Calculated properties

| compound | system | theory | remark | log10 of the net turnover frequency in s⁻¹ at 150 °C, neglecting competing reactions | log10 of the net turnover frequency in s⁻¹ at 250 °C, neglecting competing reactions | log10 of the net turnover frequency in s⁻¹ at 350 °C, neglecting competing reactions |
|---|---|---|---|---|---|---|
| dried a-SiO2 with strained, exposed Si sites and 1.4 free OH/nm² | reaction O-H* + HfCl4 → O-HfCl3* + HCl at a full inhibitor layer of butanethiol (bound by BuSH → C4H9S* + H*; 0.7 per nm²), at a gas pressure of 10 Pa, in a 1.45 nm² simulation cell | transition-state theory on ωB97M-V//r2SCAN+rVV10 | not checked against measurements; one patch of a glass that a learned potential made; the slab has a lower form; with estimated vibrations | 2.0 | 2.0 | 1.6 |